- trigonal lithium hexafluorotitanate (No. 162): vdW-DF2 formation enthalpy -3.55 eV per atom
- TeSeO6 (Pnn2): r2SCAN meta-GGA formation enthalpy -0.58 eV per atom
- tetragonal LaRuGe3 (No. 107): HSE06 hybrid DFT formation enthalpy -0.72 eV per atom
- Ca2LaTaO6 (C2/m): GGA-PBEsol formation enthalpy -3.14 eV per atom
- tetragonal CsKRb2Li4Te4 (No. 107): GGA-PBEsol formation enthalpy -1.07 eV per atom
- monoclinic CaOBr (No. 12): optB88-vdW formation enthalpy -2.44 eV per atom
- half-Heusler ScPtBi: SCAN formation enthalpy -1.17 eV per atom
- rhombohedral In2B5P3As4 (No. 160): r2SCAN+D4 (remark: doubtful: it includes the strain energy of another functional's geometry) formation enthalpy 0.02 eV per atom
- orthorhombic Mg3La3CuAu2Zn3 (No. 44): r2SCAN meta-GGA formation enthalpy -0.44 eV per atom
- monoclinic InGaAlAs3 (No. 9): DFT-LDA (remark: doubtful: it includes the strain energy of another functional's geometry) formation enthalpy -0.32 eV per atom
- tetragonal Ca2In2O5 (No. 121): HSE06 hybrid DFT (remark: doubtful: it includes the strain energy of another functional's geometry) formation enthalpy -2.08 eV per atom
- rhombohedral Hf2NbMo3 (No. 166): DFT-LDA formation enthalpy -0.12 eV per atom
- In2AlBAs4 (Amm2): r2SCAN meta-GGA formation enthalpy -0.17 eV per atom
- rhombohedral AGSe (No. 166): MACE-MPA-0 (machine-learned potential) formation enthalpy -0.31 eV per atom; vs observed: AgGaSe2 (I-42d): formation enthalpy = -239.4 kJ/mol (298 K, EMF)
- tetragonal Ba2Li2CoO2Se2 (No. 139): rVV10 (remark: doubtful: it includes the strain energy of another functional's geometry) formation enthalpy -1.75 eV per atom
- rhombohedral LiFeZr2O6 (No. 146): r2SCAN+rVV10 formation enthalpy -2.92 eV per atom
- tetragonal AlTaGe (No. 129): GGA-PBEsol formation enthalpy -0.21 eV per atom
- hexagonal Zr3Ti3SiAs2 (No. 189): HSE06 hybrid DFT (remark: doubtful: it includes the strain energy of another functional's geometry) formation enthalpy -1.10 eV per atom
- Zr3Ti3MgSe2 (P-62m): r2SCAN meta-GGA formation enthalpy -0.59 eV per atom
- rhombohedral Cd3MnSe4 (No. 160): HSE06 hybrid DFT (remark: not the ground state) formation enthalpy -0.83 eV per atom
- tetragonal VCoGa2 (No. 123): HSE06 hybrid DFT formation enthalpy -0.15 eV per atom
- rhombohedral In3GaAs3Bi (No. 160): PET-OMat-S (machine-learned potential) formation enthalpy -0.17 eV per atom
- triclinic CdAlInSeTe3 (No. 1): r2SCAN meta-GGA formation enthalpy -0.62 eV per atom
- rhombohedral InAl7As5Bi3 (No. 160): PET-OMat-S+D3(BJ) (machine-learned potential) formation enthalpy -0.10 eV per atom